| compound | symmetry | case | functional | result |
|---|---|---|---|---|
| Hf2TiTe6 | C2/m, No. 12 | 2D form, 1 layer | optPBE-vdW | workfunction 4.97 eV |
| LaCrCl3F3 | Fmm2, No. 42 | - | optPBE-vdW | net spin moment 0.38 Bohr magnetons per atom |
| CuGa2AsSe2 | I-4m2, No. 119 | bromine substitutional on selenium (BrSe), 1 in 10 | r2SCAN | cell parameter a 4.007 Å; cell length c 16.90 Å; doped-site bond distance d_avg, averaged over the 4 nearest neighbours 2.690 Å; lattice volume change on a per-atom basis 2.108 % |
| Mg2YPd3 | P4/mmm, No. 123 | - | r2SCAN | cell parameter a 3.328 Å; cell length c 9.604 Å |